Simulation summary

DFT (r2SCAN) predicts that Cd2Au2InSn in P-4m2 (remark: doubtful) has an energy of mixing from CdAuSn and CdAuIn in the F-43m structure of 2.347 meV/atom.